DFT results

| formula | space group | theory | remark | alloy formation enthalpy from the P-42m parent compounds Cd4SSeTe2 and Hg4SSeTe2 [meV per atom] |
|---|---|---|---|---|
| Cd3HgSSeTe2 | Cm | TPSS | doubtful: it includes the strain energy of another functional's geometry | 1.923 |
| CdHg3SSeTe2 | Cm | PBE0 | doubtful: it includes the strain energy of another functional's geometry | 5.773 |